Compound  Symmetry  Case  Functional  Remark  Result  lab value
IrPTe (010) surface  Pmn2_1  film 19.6 angstroms in thickness  r²SCAN  -  mean distance to the nearest neighbour 2.429 Å; distance between the film's outermost nuclei 19.36 Å; shortest distance between two atoms 2.290 Å  -
Pt6Ag5 (100) surface  C2/m  film 22.1 angstroms in thickness  HSE  doubtful: it includes the strain energy of another functional's geometry  surface energy 1.69 J/m²  -
Ta2N  P-31m  -  PET-MAD-S 1.6 (machine-learned potential)  -  volume 13.3 Å³ per atom  -
BaSrIn4P4  P2/m  -  PET-MAD-S 1.6 (machine-learned potential)  -  bulk modulus 53 GPa  -
WSi5C6  Pmm2  neutral vacant C site (Va_C) (site 2 of 4), pure-element reservoirs, 48-atom supercell  BEEF-vdW  doubtful: it includes the strain energy of another functional's geometry  defect formation energy 3.77 eV  -
Ni (0001) surface  R-3m  film 12.0 angstroms in thickness  GGA-PBEsol  -  work function 5.23 eV  Ni (Fm-3m): work function = 5.1 eV (measured in UHV)
cubic pyrochlore Ca2Ta2O7  -  substitutional Bi impurity at the Ca site (Bi_Ca), substitution level 1/8  r²SCAN  -  lattice constant a 10.46 Å; mean distance from the doped site to its 2 nearest neighbours 2.278 Å; change in volume per atom 0.682 %  -
Ti6Rh7Al16  Fm-3m  substitutional vanadium impurity at the Ti site, substitution level 1/6  HISS  -  density of states within about 0.4 eV of the Fermi level 0.293 states/eV per atom  -